DFT results

crystal & case & method & remark & min E$_{seg}$ vs. substitutional solute in bulk TiSi$_2$ (E$_{seg}$ < 0: segregation favored) [eV] \\
\hline
P_Ti substitutional defect at the (101) twin boundary in C54-type TiSi$_2$ & A = 0.80 nm² per solute, unit cell set with c > b > a & RPBE & not checked against measurements & -0.52 \\
B_Si at the coincidence-site interface between C54 TiSi$_2$(001) and bcc-Ta(110) & 1.18 nm² of interface per impurity atom, 6:15 surface cell coincidence, in-plane misorientation 10.7°, Ta slab strained by 1.6% and 0.2%, a axis shortest and c axis longest & PBEsol & not checked against measurements; an idealized interface, with no sites tried inside the Ta; may depend strongly on the coverage & -1.61 \\